Calculated properties

[LDA] AgGaCl₃Br (P1), [100] axis strained uniaxially by +2% (remark: doubtful: it relaxed to a cell whose proportions differ from the given one's by over 8%): strain energy = 0.143 meV per atom, longitudinal stress in uniaxial tension (+) or compression (−) = 0.121 GPa